DFT results

Q: What does r2SCAN+rVV10 give for a 3-layer stack of α-In2Se3-type In2S3 (fourfold side up) in AcBbA BaCcB CbAaC stacking (sites lettered from the bottom, anions in capitals) (remark: not checked against measurements; rough, as the gap is nearly or fully closed)?
A: The share of the conduction band minimum on layer 2 from the bottom is 0.00 % and the share of the conduction band minimum on layer 3 from the bottom is 0.00 %.